Simulation summary

When the (100) surface plane of orthorhombic GaInAs$_2$ (Pmn2$_1$) (16.5 Å film) is calculated with PBEsol, the E$_{vac}$ − E$_{CBM}$ is 4.23 eV.